bare Ru(0001) versus AlN(0001), with NH2 on three in four of the top Al atoms and NH3 on the rest, initial uptake of bis(ethylcyclopentadienyl)ruthenium after the inhibitor acetylacetone (enol) (100 Pa; a full layer wherever it stays), precursor at 10 Pa / transition-state theory on rev-vdW-DF2//r2SCAN+rVV10 (no better than guessing on published processes) (remark: this method missed its lab check on sticking probabilities; first steps on ideal surfaces, not a film's selectivity; this approach missed its lab check on selectivity; uptake on AlN may be too low; uptake on Ru(0001) is rough) / log10 of the uptake rate on Ru(0001) over that on AlN (150 °C) 31.7 / log10 of the uptake rate on Ru(0001) over that on AlN (250 °C) 25.4 / log10 of the uptake rate on Ru(0001) over that on AlN (350 °C) 21.2